Simulation summary

Q: What does r2SCAN+rVV10 give for amorphous Si₀.₈₇₈N₀.₁₂₂:H (10 at.% H, 2.283 g/cm3) (remark: a learned potential made the glass; this method failed its lab check; its conductivities tend to be low)?
A: The Allen-Feldman thermal conductivity at 300 K is 0.704 W/(m K) and the thermal diffusivity at 300 K is 0.408 mm²/s.

Task: estimate the r2SCAN+rVV10 result for amorphous Sb–Te–Se (18 at.% Sb, 52 at.% Te and 30 at.% Se) (remark: a learned potential made the glass; this method failed its lab check; its conductivities tend to be low).
Answer: Allen-Feldman thermal conductivity at 300 K 0.153 W/(m K) and thermal diffusivity at 300 K 0.129 mm²/s